| formula | space group | case | theory | density of states within about 0.4 eV of the Fermi level [states/eV per atom] |
|---|---|---|---|---|
| TiSnSe2S2 | Cm | 1 + 1 superlattice | rev-vdW-DF2 | 0.297 |
| B2 PdCu | No. 221 | - | rev-vdW-DF2 | 1.155 |